Task: estimate the HSE03 result for Co1 Cu1 O4 (space group I41md) (at 16 GPa).
Answer: calculated band gap 0.00 eV